Calculated properties

r2SCAN meta-GGA run on 3C-SiC (space group F-43m), +2.25% shear deformation between [110] and [001] finished: E_strained − E_unstrained = 4.289 meV per atom, shear component of the stress tensor = 5.919 GPa
PBEsol+SOC run on cobalt aluminum germanide Co4Al3Ge (space group P4/mmm) finished: D(E) averaged from about 0.2 eV below to about 0.2 eV above E_F = 0.523 states/eV per atom, highest spin moment of any atom = 0.532 Bohr magnetons, maximum absolute site-resolved orbital moment m_orb = 0.019 Bohr magnetons
SevenNet-l3i5 (machine-learned potential) run on Ba2MgIn3 intermetallic (space group Cm), (001) in-plane biaxial strain of +1.5%, no out-of-plane cell relaxation finished: E_strained − E_unstrained = 3.124 meV per atom, average of the two in-plane principal stresses (tension taken as positive) = 0.959 GPa
GGA-PBEsol run on indium gallium aluminum phosphide In3Ga2AlP6 (space group P3m1) (remark: doubtful) finished: low-frequency dielectric constant = 12.7
r2SCAN meta-GGA run on ordered GaP0.25Sb0.75 (space group Cm), (001) in-plane biaxial strain of -2.4% finished: volume = 25.7 Å3/atom
rev-vdW-DF2 run on CuAl3 (space group P4/nmm), on the lattice of AgAl3 finished: calculated bandgap = 0.00 eV
GGA-PBEsol run on lead zinc sulfide PbZnS2 (space group Pmn21) finished: calculated bandgap = 1.10 eV
GGA-PBEsol run on barium cadmium tungsten oxide Ba2CdWO6 (space group I4/m) (remark: doubtful) finished: harmonic average of the effective mass of holes over crystal directions = 0.824 m₀